1. pristine Ir(111), O atom (bonded to 3 Ir of the surface; accepting an H bond from O) of reacted H2O2 (split into H2O (on Ir) and O (on Ir)), coverage 0.98 per nm²: r2SCAN+rVV10 (remark: other products may be lower) shortest bond length O-Ir (to the surface) 2.03 Å, longest bond length O-Ir (to the surface) 2.08 Å, hydrogen-bond length from H to its acceptor (accepted from O) 2.25 Å, height above the adsorbate-free surface's top heavy atom 1.3 Å